{"formula": "Al2PSb", "sg": "P-4m2", "case": "+1% uniaxial strain along [100]", "xc": "PBEsol", "Hill shear modulus [GPa]": 35.94, "Hill Young's modulus EH [GPa]": 91.26, "energy relative to the unstrained structure [meV per atom]": 0.734, "stress along the uniaxial loading direction (positive for tension) [GPa]": 0.962, "polycrystalline Poisson's ratio ν (Hill average)": 0.270}
{"formula": "antifluorite Li₂S", "case": "-1% uniaxial strain along [111]", "xc": "PBEsol", "energy relative to the unstrained structure [meV per atom]": 0.471, "stress along the uniaxial loading direction (positive for tension) [GPa]": -0.826}